{"compound": "ZrNbCN", "space_group": "P4/mmm", "method": "PET-MAD-S 1.6 (machine-learned potential)", "remark": "without LO-TO splitting", "highest zone-center phonon frequency [cm⁻¹]": 549}